- monoclinic Ga7As2Sb5 (Cm), Ge_Sb center (site 5 of 5), substitution level 1/15: GAM (remark: doubtful: it includes the strain energy of another functional's geometry) substitutional energy 0.73 eV
- hexagonal Ta3V3SiGe2 (P-62m): PBEsol+SOC net magnetization 0.30 Bohr magnetons per atom
- Cd2HgSeTe2 (P3m1), neutral Hg vacancy (site 1 of 2), 36-atom cell: r2SCAN meta-GGA calculated largest Eg near the Fermi energy 0.321 eV, calculated energy of the lowest unoccupied state relative to the highest occupied state 0.000 eV
- Nb2CrMn (P4/mmm), neutral Cr vacancy, 32-atom cell, from the pure elements: DFT-LDA (remark: doubtful: it includes the strain energy of another functional's geometry) formation enthalpy 1.85 eV
- monoclinic CrF5 (chromium(V) fluoride) (C2/c): DFT-LDA largest local spin magnetic moment μ_spin 0.894 μB
- orthorhombic Ir2Si(100) slab (Pnma), slab thickness = 10.5 Å: GGA-PBEsol density of states N(E) averaged over approximately EF ± 0.2 eV 0.713 states/eV per atom
- orthorhombic LiScTi2O6 (Pmc21), V_O⁰ center (next to 1 Li and 2 Ti), 40-site supercell: GGA-PBEsol calculated largest Eg near the Fermi energy 2.919 eV, calculated energy of the lowest unoccupied state relative to the highest occupied state 0.266 eV
- monoclinic CsVSe2(001) slab (C2/c), slab thickness = 10.6 Å: vdW-DF-cx calculated band-gap energy 0.00 eV
- tetragonal NiCu3 (P4/mmm), Mn_Cu center (next to 8 Cu and 4 Ni), substitution level 1/24: r2SCAN+rVV10 density of states N(E) averaged over approximately EF ± 0.4 eV 0.637 states/eV per atom, spin polarisation near the Fermi level -22.22 %, net spin magnetic moment per cell 5.653 μB, largest local spin magnetic moment μ_spin 3.760 μB
- tetragonal SrAg2GeSi (I4mm): GGA-PBEsol C33 137.4 GPa, C44 49.65 GPa, VRH Poisson's ratio 0.270, longitudinal sound velocity vl (polycrystalline) 4.510 km s⁻¹, aggregate shear-wave velocity VS 2.533 km s⁻¹, θD^el 308.4 K
- Zr2Si (I4/mmm), (001) surface, 7.6 Å film: r2SCAN+SOC density of states N(E) averaged over approximately EF ± 0.2 eV 1.103 states/eV per atom
- orthorhombic Sc3As2S(001) slab (Immm), slab thickness = 11.3 Å: HSE06 hybrid DFT electron work function 3.95 eV